cubic Ba3Rh4Zn4 (I-43m, #217); r²SCAN; Ba 5d projected DOS at the Fermi level (states/eV per Ba atom): 0.039; Rh 4d projected DOS at the Fermi level (states/eV per Rh atom): 0.096; Zn 3d projected DOS at the Fermi level (states/eV per Zn atom): 0.002
monoclinic Li2Cu2UTe4 (C2/m, #12); r2SCAN+rVV10; Cu 3d projected DOS at the Fermi level (states/eV per Cu atom): 0.051; U 6d projected DOS at the Fermi level (states/eV per U atom): 0.11; U 5f projected DOS at the Fermi level (states/eV per U atom): 1.50; Te 5s projected DOS at the Fermi level (states/eV per Te atom): 0.004; Te 5p projected DOS at the Fermi level (states/eV per Te atom): 0.14
ScNi2Ga (P63/mmc); r²SCAN; Sc 3d projected DOS at the Fermi level (states/eV per Sc atom): 0.74; Ni 3d projected DOS at the Fermi level (states/eV per Ni atom): 0.46; Ga 4s projected DOS at the Fermi level (states/eV per Ga atom): 0.033; Ga 4p projected DOS at the Fermi level (states/eV per Ga atom): 0.71
orthorhombic ScHfNi2 (Amm2, #38); r²SCAN; Sc 3d projected DOS at the Fermi level (states/eV per Sc atom): 0.60; Hf 5d projected DOS at the Fermi level (states/eV per Hf atom): 0.69; Ni 3d projected DOS at the Fermi level (states/eV per Ni atom): 0.24